First-principles data

| formula | symmetry | theory | theoretical band gap [eV] |
|---|---|---|---|
| orthorhombic ordered Ba0.25Sr0.75HI | #25 | DD-r2SCANH with spin-orbit coupling | 4.7 |